{"compound": "NbAsBr", "space_group": "Cm", "method": "r2SCAN", "calculated electronic band gap [eV]": 0.00}